Simulation summary

Crystal & Space group & Case & Functional & Remark & Result \\
\hline
monoclinic hafnium(IV) oxide & - & Ca-W pair (Ca$_{Hf}$–W$_{Hf}$), most stable configuration of each charge state & DD-r²SCAN & the supercell may bias an open shell's anisotropy; not checked against measurements & lowest principal value of the defect elastic dipole, q = -2, Fermi energy at the valence-band maximum (expansion positive) 4.6 eV; second-largest principal value of the elastic dipole tensor P$_{ij}$ at q = -2 with the Fermi level at the valence band edge (positive sign for expansion) 6.2 eV; maximum eigenvalue of the elastic dipole tensor P$_{ij}$ for q = -2 and E$_F$ = E$_{VBM}$ (positive = expansive) 16.0 eV \\
beta-trisilicon tetranitride & - & Ge-Si pair (Ge$_{Si}$–Si$_{N}$), most stable configuration of each charge state & DD-r²SCAN & not checked against measurements & lowest principal value of the defect elastic dipole, q = -1, Fermi energy at the valence-band maximum (expansion positive) 3.9 eV; second-largest principal value of the elastic dipole tensor P$_{ij}$ at q = -1 with the Fermi level at the valence band edge (positive sign for expansion) 25.5 eV; maximum eigenvalue of the elastic dipole tensor P$_{ij}$ for q = -1 and E$_F$ = E$_{VBM}$ (positive = expansive) 34.2 eV \\
zinc-blende ZnS & F-43m & Ti on Zn's site, in its lowest form at each charge & DD-r²SCAN & not checked against measurements & lowest principal value of the defect elastic dipole, q = +1, Fermi energy at the valence-band maximum (expansion positive) 4.1 eV; second-largest principal value of the elastic dipole tensor P$_{ij}$ at q = +1 with the Fermi level at the valence band edge (positive sign for expansion) 4.1 eV; maximum eigenvalue of the elastic dipole tensor P$_{ij}$ for q = +1 and E$_F$ = E$_{VBM}$ (positive = expansive) 5.0 eV \\
2H-aluminium nitride & - & Hf-S pair (Hf$_{Al}$–S$_{N}$), most stable configuration of each charge state & r²SCAN & the pair may not be bound; not checked against measurements & lowest principal value of the defect elastic dipole, q = +2, Fermi energy at the valence-band maximum (expansion positive) 25.2 eV; second-largest principal value of the elastic dipole tensor P$_{ij}$ at q = +2 with the Fermi level at the valence band edge (positive sign for expansion) 25.2 eV; maximum eigenvalue of the elastic dipole tensor P$_{ij}$ for q = +2 and E$_F$ = E$_{VBM}$ (positive = expansive) 30.4 eV \\